* As5Ga3In5Sb3 (#8), As_{Ga}^{×} defect (site 2 of 3), relative to the pure elements, supercell of 48 atoms: vdW-DF-cx (remark: doubtful: it includes the strain energy of another functional's geometry) formation energy 1.6 eV
* CdS2Te3Zn4 (#8), v_{S}^{×} defect (next to 4 Zn), relative to the pure elements, supercell of 30 atoms: DFT-HSE06 (remark: doubtful: it includes the strain energy of another functional's geometry) formation energy 3.1 eV
* C8Si5W3 (#6), v_{C}^{×} defect (site 6 of 8), relative to the pure elements, supercell of 64 atoms: optPBE-vdW (remark: doubtful: it includes the strain energy of another functional's geometry) formation energy 2.6 eV
* Sc5BiSe4 (Immm), neutral Sc vacancy (site 3 of 3), 30-atom cell, from the pure elements: DFT-PBEsol formation energy 0.9 eV
* HfO4Sn (#113), v_{O}^{×} defect (next to 1 Hf and 2 Sn), relative to the pure elements, supercell of 24 atoms: DFT-HSE06 (remark: doubtful: it includes the strain energy of another functional's geometry) formation energy 4.7 eV
* ordered Sn0.6Ge0.4Se2 (#2), v_{Se}^{×} defect (site 4 of 5), relative to the pure elements, supercell of 30 atoms: MACE-MPA-0 (machine-learned potential) (remark: doubtful: it includes the strain energy of another functional's geometry) formation energy 0.7 eV
* Al5Co5Ni2 (#5), Co_{Ni}^{×} defect, relative to the pure elements, supercell of 36 atoms: DFT-PBEsol formation energy 0.3 eV
* Zn2TiO4 (Fd-3m), neutral Ti vacancy, 28-atom cell, from the pure elements: r2SCAN+rVV10 formation energy 14.6 eV
* Ga2MnPd9 (#123), v_{Pd}^{×} defect (site 3 of 4), relative to the pure elements, supercell of 48 atoms: PET-OMat-S (machine-learned potential) (remark: not the ground state) formation energy 1.0 eV
* Zr4NbN5 (R-3m), neutral Zr vacancy (site 2 of 2), 30-atom cell, from the pure elements: DFT-r2SCAN formation energy 2.9 eV
* Ag2SnSbTe4 (P2/m), neutral Sn vacancy, 32-atom cell, from the pure elements: DFT-PBEsol formation energy 1.3 eV
* Ag12Zn3Al (P4/mmm), neutral Zn vacancy (site 2 of 2), 32-atom cell, from the pure elements: DFT-r2SCAN formation energy 0.7 eV
* Ag2S2Sr (#141), v_{Sr}^{×} defect, relative to the pure elements, supercell of 30 atoms: DFT-PBEsol formation energy 6.3 eV
* CaP4 (P21/c), neutral P vacancy (3-fold site), 30-atom cell, Ca-rich: DFT-HSE06 formation energy 1.2 eV
* F7FrTl2 (#65), H_{i}^{×} defect, relative to the pure elements, supercell of 30 atoms: r2SCAN-L (remark: doubtful: it includes the strain energy of another functional's geometry) formation energy 2.2 eV
* ordered Mg0.875Zn0.125O (#123), v_{Mg}^{×} defect (site 4 of 4), relative to the pure elements, supercell of 32 atoms: DFT-r2SCAN formation energy 8.3 eV
* As7Ga4In3 (#146), As_{In}^{×} defect, relative to the pure elements, supercell of 28 atoms: DFT-PBEsol formation energy 1.6 eV
* Pt2S2SeTe (P3m1), neutral Se vacancy (site 1 of 2), 36-atom cell, from the pure elements: r2SCAN+D3(BJ) formation energy 2.0 eV
* AlAs5Ga5P (#8), v_{As}^{×} defect (site 4 of 5), relative to the pure elements, supercell of 36 atoms: vdW-DF2 (remark: doubtful: it includes the strain energy of another functional's geometry) formation energy 1.9 eV
* InPt9Zn2 (#123), v_{Zn}^{×} defect, relative to the pure elements, supercell of 24 atoms: DFT-PBEsol formation energy 2.4 eV
* AuNb2Pt9 (#123), v_{Nb}^{×} defect, relative to the pure elements, supercell of 24 atoms: DFT-PBEsol formation energy 3.7 eV
* Ir4MgSb3Sr2 (#115), Mg_{i}^{×} defect, relative to the pure elements, supercell of 30 atoms: PET-MAD-S 1.6 (machine-learned potential) formation energy 2.7 eV
* La8Ge5Bi (I-4), neutral La vacancy (10-fold site), 28-atom cell, from the pure elements: rev-vdW-DF2 (remark: doubtful: it includes the strain energy of another functional's geometry) formation energy 2.6 eV
* Au12AgIn3 (Amm2), neutral Au-on-In antisite (site 2 of 2), 32-atom cell, from the pure elements: PET-OMat-S (machine-learned potential) formation energy 0.5 eV
* Cd3HgZn2Se6 (Cm), neutral Se vacancy (next to 2 Cd and 2 Zn), 36-atom cell, from the pure elements: DFT-PBEsol formation energy 2.6 eV
* CdMg3S2Se2 (#35), Se_{S}^{×} defect, relative to the pure elements, supercell of 32 atoms: PET-MAD-S 1.6 (machine-learned potential) formation energy 0.3 eV
* TiCu2Al3 (Pm), neutral Ti-on-Al antisite (site 1 of 3), 24-atom cell, from the pure elements: DFT-HSE06 (remark: doubtful: it includes the strain energy of another functional's geometry) formation energy 0.4 eV
* CoIrLa6Pt2 (#146), La_{Pt}^{×} defect (next to 1 Ir and 6 La), relative to the pure elements, supercell of 30 atoms: r2SCAN+rVV10 formation energy 3.2 eV
* Fe3Ni20B6 (Fm-3m), neutral B vacancy, 29-atom cell, from the pure elements: SevenNet-0 (machine-learned potential) formation energy 1.6 eV
* Ti2Sn2SSe7 (P1), neutral Se vacancy (site 4 of 5), 36-atom cell, from the pure elements: DFT (LDA) (remark: doubtful: it includes the strain energy of another functional's geometry) formation energy 0.6 eV
* KPtRbTe2 (#44), v_{Pt}^{×} defect, relative to the pure elements, supercell of 40 atoms: DFT-r2SCAN formation energy 2.2 eV
* AlLi2Pt (#216), Li_{Pt}^{×} defect, relative to the pure elements, supercell of 64 atoms: mBEEF (remark: doubtful: it includes the strain energy of another functional's geometry) formation energy 2.8 eV